{"compound": "Mn4 Si1 V3", "space_group": "R-3m, #166", "system": "-1% [1-100] uniaxial strain", "method": "DFT-PBEsol", "average DOS within approximately ±0.2 eV of the Fermi level [states/eV per atom]": 0.599, "spin polarization near the Fermi level [%]": -39.89, "highest spin magnetic moment among all atomic sites [Bohr magnetons]": 0.514, "E_strain [meV atom⁻¹]": 1.182, "axial stress under uniaxial loading (tensile positive) [GPa]": -3.373}
{"compound": "Co1 Rh2 Se4", "space_group": "C2/m, #12", "method": "DFT-r2SCAN", "average DOS within approximately ±0.2 eV of the Fermi level [states/eV per atom]": 0.387, "spin polarization near the Fermi level [%]": -1.38, "highest spin magnetic moment among all atomic sites [Bohr magnetons]": 1.569}
{"compound": "Al1 Ru9", "space_group": "P-6m2, #187", "method": "BLYP", "average DOS within approximately ±0.2 eV of the Fermi level [states/eV per atom]": 0.798}
{"compound": "Co1 Fe6", "space_group": "R-3m, #166", "system": "at 3 GPa", "method": "DFT-HSE06", "average DOS within approximately ±0.2 eV of the Fermi level [states/eV per atom]": 0.433, "spin polarization near the Fermi level [%]": -57.28, "highest spin magnetic moment among all atomic sites [Bohr magnetons]": 2.995}
{"compound": "Pt1 Se1 Te1", "space_group": "P3m1, #156", "method": "r2SCAN+rVV10", "average DOS within approximately ±0.2 eV of the Fermi level [states/eV per atom]": 0.420}
{"compound": "CuZnGaO3", "space_group": "P3m1", "method": "optB88-vdW", "average DOS within approximately ±0.2 eV of the Fermi level [states/eV per atom]": 0.772}
{"compound": "niobium subcarbide", "space_group": "P-3m1, #164", "system": "under biaxial strain of +2% in the (11-20) plane, other dimensions fixed", "method": "vdW-DF2", "average DOS within approximately ±0.2 eV of the Fermi level [states/eV per atom]": 0.417, "mean carrier speed at the Fermi energy [10⁵ m/s]": 2.830, "E_strain [meV atom⁻¹]": 16.56, "avg. in-plane stress (+ = tension) [GPa]": 8.616}
{"compound": "Cr1 N5 Nb2 Ta2", "space_group": "P-6m2, #187", "method": "LAK", "average DOS within approximately ±0.2 eV of the Fermi level [states/eV per atom]": 0.218, "spin polarization near the Fermi level [%]": 32.13, "highest spin magnetic moment among all atomic sites [Bohr magnetons]": 1.468}
{"compound": "C1 Hf2 Te1", "space_group": "P6_3/mmc, #194", "method": "OFR2", "average DOS within approximately ±0.2 eV of the Fermi level [states/eV per atom]": 0.205}
{"compound": "Al1 Hf2 Zn1", "space_group": "Amm2, #38", "method": "r2SCAN+SOC", "average DOS within approximately ±0.2 eV of the Fermi level [states/eV per atom]": 0.642, "mean carrier speed at the Fermi energy [10⁵ m/s]": 4.538, "relative total energy (Pmmm phase taken as zero) [meV atom⁻¹]": -59.07}
{"compound": "Al6 Cr1 Hf1", "space_group": "P4/mmm, #123", "method": "TASK", "average DOS within approximately ±0.2 eV of the Fermi level [states/eV per atom]": 0.275, "spin polarization near the Fermi level [%]": -30.24, "highest spin magnetic moment among all atomic sites [Bohr magnetons]": 3.217}
{"compound": "Sc2HfTiRu2Co2", "space_group": "P4mm", "system": "+2.25% shear strain between [001] and [110]", "method": "DFT-PBEsol", "average DOS within approximately ±0.2 eV of the Fermi level [states/eV per atom]": 0.406, "highest spin magnetic moment among all atomic sites [Bohr magnetons]": 0.000, "E_strain [meV atom⁻¹]": 1.409, "shear stress component [GPa]": 1.372}